Calculated properties

Ta2C (Fd-3m) / DFT-LDA (remark: doubtful: the average over energy may be far from the value at the Fermi level itself, and can even change the other way) / density of states within about 0.4 eV of the Fermi level: 0.674 states/eV per atom